DFT results

Compound	Symmetry	Functional	Incompressibility [GPa]
Cr4Cu8Ge7O24	P2/m	r2SCAN+U	174